F atom elimination from GaF(OH)2 upon gas-phase electron capture to leave the Ga(OH)2⁻ anion
functional: B2GP-PLYP-D3(BJ)//ωB97X-D3(BJ)
remark: not checked against measurements
thermochemical threshold energy at 0 K: 3.33 eV

process e⁻ + Al(SH)2 → Al(SH) + SH⁻ (dissociative attachment, gas phase)
functional: ωB97M-V//ωB97X-D3(BJ)
remark: not checked against measurements
thermochemical threshold energy at 0 K: -0.14 eV

Br atom elimination from BH2Br upon gas-phase electron capture to leave the BH2⁻ anion
functional: ωB97M-V//ωB97X-D3(BJ)
remark: not checked against measurements; a ground state's spin is unsure
thermochemical threshold energy at 0 K: 4.27 eV

gas-phase dissociative attachment (e + W(CO)3(PH3) → PH3 + W(CO)3⁻)
functional: r2SCAN-D4//ωB97X-D3(BJ)
remark: not checked against measurements
thermochemical threshold energy at 0 K: -0.30 eV

gas-phase dissociative ionization e⁻ + GeMe3(Me-amd) → GeMe3⁺ + Me-amd + 2 e⁻, Me-amd: N,N'-dimethylacetamidinato
functional: PBE0-D3(BJ)//ωB97X-D3(BJ)
remark: not checked against measurements
thermochemical threshold energy at 0 K: 9.50 eV

the gas-phase ion-pair formation e⁻ + TeO(OH)2 → Te(OH)2⁺ + O⁻ + e⁻
functional: r2SCAN-D4//ωB97X-D3(BJ)
remark: not checked against measurements
thermochemical threshold energy at 0 K: 11.05 eV

gas-phase dissociative ionization e⁻ + InMe2(CH2Ph) → InMe(CH2Ph) + CH3⁺ + 2 e⁻
functional: PBE0-D3(BJ)//ωB97X-D3(BJ)
remark: not checked against measurements
thermochemical threshold energy at 0 K: 12.52 eV

gas-phase ion-pair formation e⁻ + RuEt(CO)2 → RuEt(CO)⁻ + CO⁺ + e⁻
functional: ωB97M-V//ωB97X-D3(BJ)
remark: not checked against measurements; unsure, as CCSD(T) disagrees; a ground state's spin is unsure
thermochemical threshold energy at 0 K: 15.26 eV

the gas-phase ion-pair formation e⁻ + RhO(OH) → Rh(OH)⁺ + O⁻ + e⁻
functional: PBE0-D3(BJ)//ωB97X-D3(BJ)
remark: not checked against measurements; a ground state's spin is unsure
thermochemical threshold energy at 0 K: 11.00 eV

the gas-phase dissociative ionization e⁻ + IrCp(thf) → IrCp + THF⁺ + 2 e⁻, thf: tetrahydrofuran
functional: ωB97M-V//ωB97X-D3(BJ)
remark: not checked against measurements; a ground state's spin is unsure
thermochemical threshold energy at 0 K: 10.44 eV

the gas-phase dissociative ionization e⁻ + AlH2I → AlHI⁺ + H + 2 e⁻
functional: r2SCAN-D4//ωB97X-D3(BJ)
remark: not checked against measurements
thermochemical threshold energy at 0 K: 10.58 eV

gas-phase ion-pair formation e⁻ + BEtCl2 → BEtCl⁺ + Cl⁻ + e⁻
functional: CCSD(T)//ωB97X-D3(BJ)
remark: not checked against measurements
thermochemical threshold energy at 0 K: 8.27 eV

the gas-phase dissociative electron attachment e⁻ + ZrClBr3 → ZrBr3⁻ + Cl
functional: ωB97M-V//ωB97X-D3(BJ)
remark: not checked against measurements; a ground state's spin is unsure
thermochemical threshold energy at 0 K: 3.27 eV

gas-phase dissociative ionization e⁻ + BMe(OH) → B(OH) + CH3⁺ + 2 e⁻
functional: PBE0-D3(BJ)//ωB97X-D3(BJ)
remark: not checked against measurements
thermochemical threshold energy at 0 K: 12.61 eV

gas-phase dissociative ionization e⁻ + BCl(OtBu) → BCl + OtBu⁺ (rearranged) + 2 e⁻
functional: CCSD(T)//ωB97X-D3(BJ)
remark: not checked against measurements
thermochemical threshold energy at 0 K: 10.05 eV

gas-phase electron-impact dissociative ionization TeF5 + e⁻ → F⁺ + TeF4 + 2e⁻
functional: PBE0-D3(BJ)//ωB97X-D3(BJ)
remark: not checked against measurements
thermochemical threshold energy at 0 K: 19.14 eV

gas-phase dissociative electron attachment e⁻ + SiCl3(NHtBu) → SiCl2(NHtBu) + Cl⁻
functional: PBE0-D3(BJ)//ωB97X-D3(BJ)
remark: not checked against measurements
thermochemical threshold energy at 0 K: 1.11 eV

Cl-atom loss on electron ionization of gaseous HfCl4(PH3) (products: HfCl3(PH3)⁺ + Cl + 2 e⁻)
functional: ωB97M-V//ωB97X-D3(BJ)
remark: not checked against measurements
thermochemical threshold energy at 0 K: 11.22 eV

electron-impact fragmentation of GeF(NH2)2 gas into the positive ion GeF(NH2)⁺ and the negative ion NH2⁻
functional: PBE0-D3(BJ)//ωB97X-D3(BJ)
remark: not checked against measurements
thermochemical threshold energy at 0 K: 10.44 eV

S-atom loss on electron ionization of gaseous MoS3 (products: MoS2⁺ + S + 2 e⁻)
functional: B2GP-PLYP-D3(BJ)//ωB97X-D3(BJ)
remark: not checked against measurements; the double hybrid and the other functionals disagree; spin-contaminated
thermochemical threshold energy at 0 K: 13.17 eV

gas-phase electron-impact dissociative ionization TaHF4 + e⁻ → H⁺ + TaF4 + 2e⁻
functional: B2GP-PLYP-D3(BJ)//ωB97X-D3(BJ)
remark: not checked against measurements
thermochemical threshold energy at 0 K: 16.44 eV

gas-phase electron-impact dissociative ionization W(CO)3(PH3) + e⁻ → PH3⁺ + W(CO)3 + 2e⁻
functional: B2GP-PLYP-D3(BJ)//ωB97X-D3(BJ)
remark: not checked against measurements
thermochemical threshold energy at 0 K: 11.41 eV

Rh(NH2)(OAc) + rearranged OAc⁺ + 2e⁻ channel in the electron ionization of gas-phase Rh(NH2)(OAc)2
functional: PBE0-D3(BJ)//ωB97X-D3(BJ)
remark: not checked against measurements
thermochemical threshold energy at 0 K: 10.90 eV

gas-phase fragmentation of ZnCl(NSi2H6) into separated NSi2H6⁺ (isomerized) and ZnCl⁻ ions by inelastic electron scattering
functional: B2GP-PLYP-D3(BJ)//ωB97X-D3(BJ)
remark: not checked against measurements
thermochemical threshold energy at 0 K: 7.54 eV